DFT results

PdCo3(0001) [P6_3/mmc, hexagonal], film thickness 8.2 Å / HISS (remark: doubtful: the result may owe much to the strain of another method's geometry) / largest spin moment on one atom: 2.291 μB
Y6As2SbBi3 [P-1], Ca substituting for Y (next to 3 As and 3 Bi), 1 in 18 / optB88-vdW (remark: doubtful: it includes the strain energy of another functional's geometry) / substitution energy: 0.43 eV
L12 NiFe3 / WC / density of states within about 0.2 eV of the Fermi level: 1.500 states/eV per atom / spin polarisation near the Fermi level: 24.30 % / largest spin moment on one atom: 1.789 μB
SnPb5S4Se2(10-10) [P-3m1, trigonal], film thickness 7.3 Å / PBEsol / electron affinity: 4.15 eV
NiC2N2S2 [C2/m, monoclinic] / PBEsol+DMFT / largest lasting moment of a d shell in the paramagnet: 1.745 μB / largest instantaneous moment of a d shell: 1.831 μB
WO2Cl2, S substituting for Cl in a sheet, 12.5% S / PBEsol (remark: doubtful) / ionization energy: 6.92 eV
Pt3Al [P4/mbm] / HSE12s / density of states within about 0.4 eV of the Fermi level: 0.416 states/eV per atom
In2Ti6O(10-10) [P-3m1, trigonal], film thickness 15.2 Å / r2SCAN / mean distance to the nearest neighbour: 2.282 Å / distance between the film's outermost nuclei: 13.81 Å / shortest distance between two atoms: 2.034 Å
SrPdP [I41md] / r2SCAN+SOC / density of states within about 0.2 eV of the Fermi level: 0.426 states/eV per atom
Au8Pd3 [C2/m, monoclinic], neutral missing Pd atom (next to 11 Au and 1 Pd), 33-atom host supercell / HSEsol / density of states within about 0.4 eV of the Fermi level: 0.239 states/eV per atom
ScNi2P2 [P-3m1], Ta substituting for Sc, 1 in 6 / HSE06 / substitution energy: 1.18 eV
Sr2AsI(11-20) [R-3m, rhombohedral], film thickness 18.2 Å / PBEsol / electron affinity: 2.39 eV
BaSe2O5 [C2/c] / SevenNet-l3i5+D3(BJ) (machine-learned potential) / lowest optical phonon at the zone centre (negative if imaginary): 27.60 cm⁻¹
In2AgAu6, slab model of the (100) surface, approximately 9 Å thick, with Sn on the outermost In sites / HSEsol / density of states within about 0.2 eV of the Fermi level: 0.292 states/eV per atom
Zn3WZr4(110) [P4/mmm, tetragonal], film thickness 9.5 Å / PBEsol / density of states within about 0.2 eV of the Fermi level: 0.913 states/eV per atom
TiNi4P2 [P42/mnm], (001) surface, 3.5 Å film / HISS / work function: 4.98 eV
PbCs2Cl2At2(100) [I4/mmm, tetragonal], film thickness 11.3 Å / PBEsol / electron affinity: 2.79 eV
CoIrGe2(110) [Fm-3m, cubic], film thickness 4.2 Å / PBEsol / density of states within about 0.2 eV of the Fermi level: 0.717 states/eV per atom / largest spin moment on one atom: 0.000 μB
Ni3Cs2S4 [Fmmm, orthorhombic] / TM / formation energy: -0.82 eV/atom
TaMo5 [P-3m1], (11-20) surface, 8.9 Å film / rev-vdW-DF2 (remark: doubtful) / density of states within about 0.2 eV of the Fermi level: 0.783 states/eV per atom
Ga4InAs4Sb(010) [Cm, monoclinic], film thickness 4.1 Å / r2SCAN / electron affinity: 3.65 eV
ordered GeS0.25Se0.75 [Cmc2_1, orthorhombic], two-dimensional crystal, N = 2 layers / LDA / hole mass (harmonic mean over directions): 0.279 m_e
ordered Mg0.5Cd0.5S(010) [Pmmn, orthorhombic], film thickness 10.6 Å / HSE06 / calculated smallest direct gap: 2.493 eV
GaYLa2N [P4/mmm, tetragonal] / HSE06 / density of states within about 0.4 eV of the Fermi level: 0.377 states/eV per atom